Calculated properties

Formula  Case  Theory  Remark  Result
hydroxylated α-cristobalite SiO2(101) surface with a single-silanol density of 4.9 OH/nm²  etch step (*O)3SiF + HF(g) + H2O(g) → (*O)2SiF2 + *OH + H2O(g) (HF breaking the Si-O back bond, with H2O as the proton's relay), 1.63 nm^2 surface supercell  transition-state theory on r2SCAN+rVV10  this method missed its lab check on barriers; a lower path may exist; the products lie above the transition state  lg(k/s⁻¹) at 25 °C, reactant already adsorbed -8.9; lg(k/s⁻¹) at 250 °C, reactant already adsorbed -0.3; lg(k/s⁻¹) at 600 °C, reactant already adsorbed 4.2
H-terminated Si(100)-(2×1) with one H per dimer atom  reaction Si-H* + AlEt3 → Si-AlEt2* + C2H6 (ligand exchange on a hydrogen-ended surface), periodic surface cell, 1.18 nm²  transition-state theory on r2SCAN+rVV10  not checked against measurements  common logarithm of the rate constant in s⁻¹ for the adsorbed reactant to cross the barrier at 100 °C 2.0; common logarithm of the rate constant in s⁻¹ for the adsorbed reactant to cross the barrier at 200 °C 4.2; common logarithm of the rate constant in s⁻¹ for the adsorbed reactant to cross the barrier at 300 °C 5.7; common logarithm of the rate constant in s⁻¹ for the adsorbed reactant to cross the barrier at 400 °C 6.7
Si(001)-(2×1), bare except at the reaction site  reaction SiH2* → SiH* + H* (decomposition of an adsorbed fragment; the group's H moves to a surface Si atom that is bonded to its site) bridging neighbouring atoms of two dimers in one row (Si and Ge), periodic surface cell, 2.36 nm²  transition-state theory on HSE06-D3(BJ)//r2SCAN+rVV10  r2SCAN+rVV10 missed its lab check on barriers; a state with two lone dangling bonds may have a lower, spin-polarized form  log10 k (k in s⁻¹) at 400 °C 6.0; log10 k (k in s⁻¹) at 600 °C 7.7; log10 k (k in s⁻¹) at 800 °C 8.7; log10 k (k in s⁻¹) at 1000 °C 9.4
β-Si3N4(0001) surface with 6.0 NH2/nm² and 6.0 NH/nm²  reaction N-H* + SiH3(NSi2H6) → N-SiH3* + disilazane (first ligand exchange), periodic surface cell, 1.50 nm²  transition-state theory on rev-vdW-DF2//r2SCAN+rVV10  r2SCAN+rVV10 missed its lab check on barriers; a higher saddle may lie on the way; a lower path may exist  common logarithm of the rate constant in s⁻¹ for the adsorbed reactant to cross the barrier at 300 °C 3.5; common logarithm of the rate constant in s⁻¹ for the adsorbed reactant to cross the barrier at 400 °C 4.7
non-crystalline InGaZnO4 with 6.9 surface OH per nm²  reaction O-SiH2(NHtBu)* + H2O → O-SiH2(OH)* + tBuNH2 (co-reactant's ligand exchange; following O-H* + SiH2(NHtBu)2 → O-SiH2(NHtBu)* + tBuNH2; the grafted Si is bonded to one O of the surface), periodic surface cell, 1.16 nm²  transition-state theory on r2SCAN+rVV10  this method missed its lab check on barriers; one patch of a glass that a learned potential made  common logarithm of the rate constant in s⁻¹ for the adsorbed reactant to cross the barrier at 300 °C 8.7; common logarithm of the rate constant in s⁻¹ for the adsorbed reactant to cross the barrier at 400 °C 9.3
adsorbate-free Mo(110)  reaction Cl* + SiMe3* → SiMe3Cl (ligand's removal by a reducing agent's fragment; following SiMe3Cl → SiMe3* + Cl*; the grafted Si is bonded to three Mo of the surface), periodic surface cell, 1.12 nm²  transition-state theory on RPBE//r2SCAN+rVV10  not checked against measurements; the products lie above the transition state  log10 k (k in s⁻¹) at 100 °C -10.2; log10 k (k in s⁻¹) at 200 °C -5.0; log10 k (k in s⁻¹) at 300 °C -1.6; log10 k (k in s⁻¹) at 400 °C 0.7